DFT results

We ran r2SCAN+U on Co2Fe3P6TeO24 (space group P1) and found that its mean Bader charge (Co) is 1.52 e, its mean Bader charge (Fe) is 2.07 e, its mean Bader charge (P) is 3.89 e, its mean Bader charge (Te) is 2.90 e and its mean Bader charge (O) is -1.48 e.
When Au$_5$Zr (space group P$\bar{6}$2m, #189) is calculated with r2SCAN, the mean Bader charge (Zr) is 1.86 e and the mean Bader charge (Au) is -0.37 e.
We ran r2SCAN on AgMn2InS4 (space group I-42m) and found that its mean Bader charge (Ag) is 0.42 e, its mean Bader charge (Mn) is 1.22 e, its mean Bader charge (In) is 1.35 e and its mean Bader charge (S) is -1.05 e.
We ran r2SCAN on Mg2CoIrP2 (space group Ibam) and found that its mean Bader charge (Mg) is 1.63 e, its mean Bader charge (Co) is -0.02 e, its mean Bader charge (Ir) is -0.91 e and its mean Bader charge (P) is -1.17 e.
We ran r2SCAN+rVV10 on 2H-tungsten(IV) selenide and found that its mean Bader charge (W) is 1.17 e and its mean Bader charge (Se) is -0.59 e.
When xieite (ferrous chromite) is calculated with r2SCAN+U, the mean Bader charge (Fe) is 1.50 e, the mean Bader charge (Cr) is 1.84 e and the mean Bader charge (O) is -1.30 e.
We ran r2SCAN on FeSc$_4$Sb (space group C2/c, #15) and found that its mean Bader charge (Sc) is 1.17 e, its mean Bader charge (Fe) is -2.47 e and its mean Bader charge (Sb) is -2.21 e.
When PdAgSe$_2$ (space group R$\bar{3}$m, #166) is calculated with r2SCAN, the mean Bader charge (Ag) is 0.38 e, the mean Bader charge (Pd) is 0.31 e and the mean Bader charge (Se) is -0.34 e.
We ran r2SCAN on AlGe (space group Cm, #8) and found that its mean Bader charge (Al) is 1.68 e and its mean Bader charge (Ge) is -1.68 e.
When YTlNa$_2$Cl$_6$ (space group R$\bar{3}$, #148) is calculated with r2SCAN+rVV10, the mean Bader charge (Na) is 0.89 e, the mean Bader charge (Tl) is 0.77 e, the mean Bader charge (Y) is 2.18 e and the mean Bader charge (Cl) is -0.79 e.
When AcAg$_2$NaCl$_6$ (space group R3, #146) is calculated with r2SCAN+rVV10, the mean Bader charge (Na) is 0.89 e, the mean Bader charge (Ag) is 0.61 e, the mean Bader charge (Ac) is 2.27 e and the mean Bader charge (Cl) is -0.73 e.
We ran r2SCAN on HfPdGa5 (space group P4/mmm) and found that its mean Bader charge (Hf) is 1.37 e, its mean Bader charge (Pd) is -0.89 e and its mean Bader charge (Ga) is -0.10 e.
We ran r2SCAN+rVV10 on potassium tetrachloroborate (KBCl$_4$) (space group P2$_1$/m, #11) and found that its mean Bader charge (K) is 0.88 e, its mean Bader charge (B) is 2.05 e and its mean Bader charge (Cl) is -0.73 e.
We ran r2SCAN on Mo$_3$ThCs$_2$O$_{12}$ (space group Pnnm, #58) and found that its mean Bader charge (Cs) is 0.92 e, its mean Bader charge (Th) is 2.89 e, its mean Bader charge (Mo) is 2.72 e and its mean Bader charge (O) is -1.07 e.
When Cu$_5$Ge$_2$Te$_7$ (space group C2, #5) is calculated with r2SCAN+rVV10, the mean Bader charge (Cu) is 0.20 e, the mean Bader charge (Ge) is 0.40 e and the mean Bader charge (Te) is -0.25 e.
When CsBiIn2I6 (space group R3) is calculated with r2SCAN+rVV10, the mean Bader charge (Cs) is 0.84 e, the mean Bader charge (Bi) is 1.18 e, the mean Bader charge (In) is 0.63 e and the mean Bader charge (I) is -0.55 e.
When Ag$_3$Pt$_4$ (space group Cm, #8) is calculated with r2SCAN, the mean Bader charge (Pt) is -0.18 e and the mean Bader charge (Ag) is 0.24 e.
We ran r2SCAN on ZnPtMg (space group Cmcm, #63) and found that its mean Bader charge (Mg) is 1.60 e, its mean Bader charge (Pt) is -1.85 e and its mean Bader charge (Zn) is 0.24 e.
When ordered ScSb$_{0.8}$As$_{0.2}$ (space group I4/mmm, #139) is calculated with r2SCAN, the mean Bader charge (Sc) is 1.60 e, the mean Bader charge (Sb) is -1.57 e and the mean Bader charge (As) is -1.73 e.
We ran r2SCAN on YNbO$_8$Se$_2$ (space group Cmce, #64) and found that its mean Bader charge (Y) is 2.34 e, its mean Bader charge (Nb) is 2.88 e, its mean Bader charge (Se) is 2.14 e and its mean Bader charge (O) is -1.19 e.
We ran r2SCAN on ReZnRa$_2$O$_6$ (space group Fm$\bar{3}$m, #225) and found that its mean Bader charge (Ra) is 1.64 e, its mean Bader charge (Zn) is 1.40 e, its mean Bader charge (Re) is 2.75 e and its mean Bader charge (O) is -1.24 e.
When GaCrTi3Se8 (space group R3m) is calculated with r2SCAN, the mean Bader charge (Ga) is 1.09 e, the mean Bader charge (Cr) is 1.26 e, the mean Bader charge (Ti) is 1.64 e and the mean Bader charge (Se) is -0.91 e.
We ran r2SCAN on Rh$_3$Ti$_2$Hf$_3$ (space group Immm, #71) and found that its mean Bader charge (Hf) is 1.27 e, its mean Bader charge (Ti) is 0.75 e and its mean Bader charge (Rh) is -1.77 e.
When La4Ir2Sn (space group Cmcm) is calculated with r2SCAN, the mean Bader charge (La) is 1.35 e, the mean Bader charge (Ir) is -1.83 e and the mean Bader charge (Sn) is -1.71 e.
When Ga$_2$La$_4$C (space group I4/mmm, #139) is calculated with r2SCAN, the mean Bader charge (La) is 1.34 e, the mean Bader charge (Ga) is -1.69 e and the mean Bader charge (C) is -1.98 e.
When CeTlNaCl$_6$ (space group P$\bar{3}$1c, #163) is calculated with r2SCAN+rVV10, the mean Bader charge (Na) is 0.88 e, the mean Bader charge (Tl) is 0.81 e, the mean Bader charge (Ce) is 2.21 e and the mean Bader charge (Cl) is -0.65 e.
We ran r2SCAN on Ga$_2$RaSb$_2$O$_7$ (space group R32, #155) and found that its mean Bader charge (Ra) is 1.74 e, its mean Bader charge (Ga) is 1.94 e, its mean Bader charge (Sb) is 1.86 e and its mean Bader charge (O) is -1.33 e.
When MgTi2Pt2 (space group P4/mbm) is calculated with r2SCAN, the mean Bader charge (Mg) is 1.43 e, the mean Bader charge (Ti) is 1.48 e and the mean Bader charge (Pt) is -2.18 e.
We ran r2SCAN on Bi$_2$Sc$_6$As (space group P$\bar{6}$2m, #189) and found that its mean Bader charge (Sc) is 1.15 e, its mean Bader charge (Bi) is -2.13 e and its mean Bader charge (As) is -2.63 e.
When Bi$_2$O$_5$Te (space group Aem2, #39) is calculated with r2SCAN+rVV10, the mean Bader charge (Bi) is 1.99 e, the mean Bader charge (Te) is 2.26 e and the mean Bader charge (O) is -1.25 e.
We ran r2SCAN on AlZn$_5$Rh$_6$ (space group Cmmm, #65) and found that its mean Bader charge (Rh) is -0.73 e, its mean Bader charge (Zn) is 0.46 e and its mean Bader charge (Al) is 2.03 e.
We ran r2SCAN on Ba3Al10GeO20 (space group C2/m) and found that its mean Bader charge (Ba) is 1.64 e, its mean Bader charge (Al) is 2.57 e, its mean Bader charge (Ge) is 2.55 e and its mean Bader charge (O) is -1.66 e.